r²SCAN gives the (100) WPtNi2 surface (I-4m2, no. 119) (thickness t = 7.3 Å) a γ_surf of 2.81 J/m².

MACE-MPA-0 (machine-learned potential) gives the (11-20) ordered MgSe0.5Te0.5 surface (R-3m, no. 166) (thickness t = 8.0 Å) a γ_surf of 0.37 J/m².

MACE-MPA-0 (machine-learned potential) predicts that the (100) V3Mo3Al surface (P-1, no. 2) (thickness t = 10.2 Å) has a γ_surf of 2.63 J/m².

HSE predicts that the (010) Au4InSn2 surface (Pbam, no. 55) (thickness t = 10.4 Å) (remark: doubtful: it includes the strain energy of another functional's geometry) has a γ_surf of 0.57 J/m².

GGA-PBEsol gives the (101) surface of Ti2TaNi2Al5 (P4/mbm) (3.6 Å film) a γ_surf of 1.99 J/m².

DFT-LDA gives the (100) surface of Ga2BAs2Sb (Imm2) (5.8 Å film) (remark: doubtful: it includes the strain energy of another functional's geometry) a γ_surf of 0.92 J/m².

N12 predicts that the (001) SrLa2SnO6 surface (P2_1/c, no. 14) (thickness t = 12.0 Å) (remark: doubtful: it includes the strain energy of another functional's geometry) has a γ_surf of 0.78 J/m².

r²SCAN predicts that the (11-20) C40 titanium disilicide surface (thickness t = 6.2 Å) has a γ_surf of 1.89 J/m².

GGA-PBEsol gives the (10-10) surface of RhZn2Al6 (P-62m) (12.3 Å film) a γ_surf of 1.06 J/m².

r²SCAN predicts that the (100) MnPd4Cu4 surface (I4/mmm, no. 139) (thickness t = 7.9 Å) (remark: doubtful: it includes the strain energy of another functional's geometry) has a γ_surf of 1.89 J/m².

HSE gives the (001) Zr2InN surface (Cmcm, no. 63) (thickness t = 4.6 Å) (remark: doubtful: it includes the strain energy of another functional's geometry) a γ_surf of 1.29 J/m².

r²SCAN+SOC gives the (110) surface of MgV2Ir3 (P4/mmm) (9.9 Å film) (remark: doubtful: it includes the strain energy of another functional's geometry) a γ_surf of 2.49 J/m².

HISS predicts that the (110) silver aluminum oxide surface (I-42d, no. 122) (thickness t = 8.7 Å) (remark: doubtful: it includes the strain energy of another functional's geometry) has a γ_surf of 1.48 J/m².

rev-vdW-DF2 gives the (001) pyrite-type GeN2 surface (thickness t = 4.7 Å) a γ_surf of 1.89 J/m².

r²SCAN gives the (101) surface of AuAg5 (P4/mmm) (11.2 Å film) a γ_surf of 1.06 J/m².

DFT-LDA predicts that the (001) Sr2ZnO3 surface (C2/c, no. 15) (thickness t = 17.7 Å) (remark: doubtful: it includes the strain energy of another functional's geometry) has a γ_surf of 1.14 J/m².